At the HSE06 on r²SCAN+rVV10 geometries level, the P21/c monoclinic phase of Hf<sub>0.5</sub>Zr<sub>0.5</sub>O<sub>2</sub> with Zn dopants at 6.25% of cation sites and charge-neutralizing O vacancies at 3.12% of sites (stress-free, one quasi-random Hf15Zr15Zn2O62 cell) (remark: not checked against measurements) shows a highest filled level relative to the polar Pca21 phase's (aligned at the anions) of -0.01 eV and a lowest empty level relative to the polar Pca21 phase's (aligned at the anions) of -0.14 eV.
At the HSE06 on r²SCAN+rVV10 geometries level, the tetragonal P42/nmc phase of ZrO<sub>2</sub> with Si on 6.25% of the cation sublattice and charge-uncompensated vacancies on 1.56% of the O sublattice (stress-free, one quasi-random Zr30Si2O63 cell) (remark: not checked against measurements) shows a highest filled level relative to the polar Pca21 phase's (aligned at the anions) of 0.10 eV and a lowest empty level relative to the polar Pca21 phase's (aligned at the anions) of 0.13 eV.
At the HSE06 on r²SCAN+rVV10 geometries level, antipolar orthorhombic (Pbca) HfO2 with Ce on 6.25% of the cation sites, with the dopants filling adjacent cation planes in turn, normal to the polar phase's c axis (stress-free, Hf30Ce2O64 cell) (remark: not checked against measurements) shows a highest filled level relative to the polar Pca21 phase's (aligned at the anions) of -0.12 eV and a lowest empty level relative to the polar Pca21 phase's (aligned at the anions) of -0.03 eV.
According to HSE06 on r²SCAN+rVV10 geometries, m-ZrO<sub>2</sub> (P21/c) with Si on 6.25% of cation sites, arranged so the dopants fill neighbouring cation planes in turn, the planes normal to the polar phase's b axis (stress-free, Zr30Si2O64 cell) (remark: not checked against measurements; the monoclinic phase is strongly distorted) has a highest filled level relative to the polar Pca21 phase's (aligned at the anions) of -0.03 eV and a lowest empty level relative to the polar Pca21 phase's (aligned at the anions) of 0.03 eV.
According to HSE06 on r²SCAN+rVV10 geometries, tetragonal (P42/nmc) ZrO<sub>2</sub> co-doped with Al on 6.25% and Sc on 6.25% of the cation sites, with compensating vacancies on 3.12% of the O sites (stress-free, one quasi-random Zr28Al2Sc2O62 cell) (remark: not checked against measurements; a more distorted form of the stress-free polar phase is lower; the tetragonal cell is distorted, and is tetragonal only on average) has a highest filled level relative to the polar Pca21 phase's (aligned at the anions) of -0.06 eV and a lowest empty level relative to the polar Pca21 phase's (aligned at the anions) of 0.17 eV.
According to HSE06 on r²SCAN+rVV10 geometries, antipolar orthorhombic (Pbca) Hf0.5Zr0.5O2 with Al on 6.25% of the cation sites, Sc on 6.25% of the cation sites and compensating vacancies on 3.12% of the O sites (stress-free, one quasi-random Hf14Zr14Al2Sc2O62 cell) (remark: not checked against measurements; a more distorted form of the stress-free polar phase is lower) has a highest filled level relative to the polar Pca21 phase's (aligned at the anions) of -0.07 eV and a lowest empty level relative to the polar Pca21 phase's (aligned at the anions) of 0.10 eV.
According to HSE06 on r²SCAN+rVV10 geometries, the antipolar Pbca phase of ZrO<sub>2</sub> with Sb substituted on 18.8% of the cation sites and 4.69% of the O sites vacant for charge compensation (stress-free, one quasi-random Zr26Sb6O61 cell) (remark: not checked against measurements; a more distorted form of the stress-free antipolar phase is lower) has a highest filled level relative to the polar Pca21 phase's (aligned at the anions) of 0.25 eV and a lowest empty level relative to the polar Pca21 phase's (aligned at the anions) of -0.18 eV.
According to HSE06 on r²SCAN+rVV10 geometries, monoclinic (P21/c) ZrO<sub>2</sub> where Al occupies 6.25% of the cation sites and F occupies 3.12% of the anion sites (stress-free, one quasi-random Zr30Al2O62F2 cell) (remark: not checked against measurements) has a highest filled level relative to the polar Pca21 phase's (aligned at the anions) of 0.10 eV and a lowest empty level relative to the polar Pca21 phase's (aligned at the anions) of -0.25 eV.
According to HSE06 on r²SCAN+rVV10 geometries, Te:HfO<sub>2</sub> in the non-polar Pbcn phase, 6.25% Te on cation sites (stress-free, one quasi-random Hf30Te2O64 cell) (remark: not checked against measurements) has a highest filled level relative to the polar Pca21 phase's (aligned at the anions) of 0.21 eV and a lowest empty level relative to the polar Pca21 phase's (aligned at the anions) of 0.01 eV.
At the HSE06 on r²SCAN+rVV10 geometries level, t-phase (P42/nmc) Hf<sub>0.5</sub>Zr<sub>0.5</sub>O<sub>2</sub> with Sc dopants on 6.25% of cation sites and both compensating (1.56%) and uncompensated (3.12%) vacancies on the O sublattice (stress-free, one quasi-random Hf15Zr15Sc2O61 cell) (remark: not checked against measurements) shows a highest filled level relative to the polar Pca21 phase's (aligned at the anions) of 0.71 eV and a lowest empty level relative to the polar Pca21 phase's (aligned at the anions) of 0.41 eV.
According to HSE06 on r²SCAN+rVV10 geometries, monoclinic (P21/c) HfO2 with Al on 12.5% of the cation sites, Ti on 6.25% of the cation sites and compensating vacancies on 3.12% of the O sites (stress-free, one quasi-random Hf26Al4Ti2O62 cell) (remark: not checked against measurements; the polar phase is strongly distorted) has a highest filled level relative to the polar Pca21 phase's (aligned at the anions) of -0.05 eV and a lowest empty level relative to the polar Pca21 phase's (aligned at the anions) of 0.06 eV.
According to HSE06 on r²SCAN+rVV10 geometries, the antipolar Pbca phase of HfO<sub>2</sub> with 3.12% cation-site Y and 1.56% anion-site F substitution (stress-free, one quasi-random Hf31YO63F cell) (remark: not checked against measurements) has a highest filled level relative to the polar Pca21 phase's (aligned at the anions) of -0.12 eV and a lowest empty level relative to the polar Pca21 phase's (aligned at the anions) of -0.20 eV.
According to HSE06 on r²SCAN+rVV10 geometries, monoclinic (P21/c) HfO2 with Sn on 3.12% of the cation sites and uncompensated vacancies on 3.12% of the O sites (stress-free, one quasi-random Hf31SnO62 cell) (remark: not checked against measurements) has a highest filled level relative to the polar Pca21 phase's (aligned at the anions) of -0.21 eV and a lowest empty level relative to the polar Pca21 phase's (aligned at the anions) of -0.08 eV.
At the HSE06 on r²SCAN+rVV10 geometries level, antipolar Pbca-HfO<sub>2</sub> with 75% Zr on the cation sublattice and sequential dopant filling of adjacent (010) cation planes (indexed in the polar cell) (stress-free, Zr24Hf8O64 cell) (remark: not checked against measurements) shows a highest filled level relative to the polar Pca21 phase's (aligned at the anions) of -0.13 eV and a lowest empty level relative to the polar Pca21 phase's (aligned at the anions) of -0.18 eV.
At the HSE06 on r²SCAN+rVV10 geometries level, Mg-doped tetragonal (P42/nmc) Hf<sub>0.5</sub>Zr<sub>0.5</sub>O<sub>2</sub> with Mg on 3.12% of cation sites and compensating vacancies on 1.56% of O sites (stress-free, one quasi-random Zr16Hf15MgO63 cell) (remark: not checked against measurements) shows a highest filled level relative to the polar Pca21 phase's (aligned at the anions) of -0.10 eV and a lowest empty level relative to the polar Pca21 phase's (aligned at the anions) of 0.41 eV.
At the HSE06 on r²SCAN+rVV10 geometries level, tetragonal (P42/nmc) Hf0.5Zr0.5O2 with Y on 6.25% of the cation sites, Ti on 3.12% of the cation sites and compensating vacancies on 1.56% of the O sites (stress-free, one quasi-random Zr15Hf14Y2TiO63 cell) (remark: not checked against measurements) shows a highest filled level relative to the polar Pca21 phase's (aligned at the anions) of -0.13 eV and a lowest empty level relative to the polar Pca21 phase's (aligned at the anions) of 0.81 eV.
At the HSE06 on r²SCAN+rVV10 geometries level, antipolar orthorhombic (Pbca) Hf0.5Zr0.5O2 with Y on 18.8% of the cation sites and compensating vacancies on 4.69% of the O sites (stress-free, one quasi-random Hf13Zr13Y6O61 cell) (remark: not checked against measurements; the polar phase is strongly distorted; a more distorted form of the stress-free polar phase is lower; the antipolar phase is strongly distorted; a more distorted form of the stress-free antipolar phase is lower) shows a highest filled level relative to the polar Pca21 phase's (aligned at the anions) of 0.09 eV and a lowest empty level relative to the polar Pca21 phase's (aligned at the anions) of 0.11 eV.
At the HSE06 on r²SCAN+rVV10 geometries level, monoclinic (P21/c) ZrO2 with Ni on 9.38% of the cation sites and compensating vacancies on 4.69% of the O sites (stress-free, one quasi-random Zr29Ni3O61 cell) (remark: not checked against measurements) shows a highest filled level relative to the polar Pca21 phase's (aligned at the anions) of -0.03 eV and a lowest empty level relative to the polar Pca21 phase's (aligned at the anions) of -0.31 eV.
According to HSE06 on r²SCAN+rVV10 geometries, monoclinic (P21/c) Hf0.5Zr0.5O2 with Sn on 6.25% of the cation sites (stress-free, one quasi-random Hf15Zr15Sn2O64 cell) (remark: not checked against measurements) has a highest filled level relative to the polar Pca21 phase's (aligned at the anions) of 0.03 eV and a lowest empty level relative to the polar Pca21 phase's (aligned at the anions) of -0.19 eV.
At the HSE06 on r²SCAN+rVV10 geometries level, antipolar orthorhombic Hf<sub>0.5</sub>Zr<sub>0.5</sub>O<sub>2</sub> (space group Pbca) in which yttrium and scandium substitute for 6.25% and 6.25% of the cations, respectively, and 3.12% of the oxygen sites are left empty to compensate (stress-free, one quasi-random Hf14Zr14Y2Sc2O62 cell) (remark: not checked against measurements; the polar phase is strongly distorted) shows a highest filled level relative to the polar Pca21 phase's (aligned at the anions) of -0.08 eV and a lowest empty level relative to the polar Pca21 phase's (aligned at the anions) of -0.23 eV.
According to HSE06 on r²SCAN+rVV10 geometries, Lu/Ta co-doped tetragonal ZrO<sub>2</sub> (P42/nmc) with 12.5% Lu and 12.5% Ta on the cation sites (stress-free, one quasi-random Zr24Lu4Ta4O64 cell) (remark: not checked against measurements) has a highest filled level relative to the polar Pca21 phase's (aligned at the anions) of -0.10 eV and a lowest empty level relative to the polar Pca21 phase's (aligned at the anions) of 0.07 eV.
At the HSE06 on r²SCAN+rVV10 geometries level, Ti-doped tetragonal ZrO<sub>2</sub> (P42/nmc) with 12.5% of the cation sites substituted (stress-free, one quasi-random Zr28Ti4O64 cell) (remark: not checked against measurements) shows a highest filled level relative to the polar Pca21 phase's (aligned at the anions) of -0.11 eV and a lowest empty level relative to the polar Pca21 phase's (aligned at the anions) of 0.12 eV.
At the HSE06 on r²SCAN+rVV10 geometries level, the P21/c monoclinic phase of HfO<sub>2</sub> with Ba dopants at 3.12% of cation sites and charge-neutralizing O vacancies at 1.56% of sites (stress-free, one quasi-random Hf31BaO63 cell) (remark: not checked against measurements) shows a highest filled level relative to the polar Pca21 phase's (aligned at the anions) of 0.02 eV and a lowest empty level relative to the polar Pca21 phase's (aligned at the anions) of 0.10 eV.
According to HSE06 on r²SCAN+rVV10 geometries, Pbcn-phase Hf<sub>0.5</sub>Zr<sub>0.5</sub>O<sub>2</sub> with Sb substituting 12.5% of the cations, compensated by O vacancies at 3.12% of O sites (stress-free, one quasi-random Hf14Zr14Sb4O62 cell) (remark: not checked against measurements) has a highest filled level relative to the polar Pca21 phase's (aligned at the anions) of 0.11 eV and a lowest empty level relative to the polar Pca21 phase's (aligned at the anions) of 0.00 eV.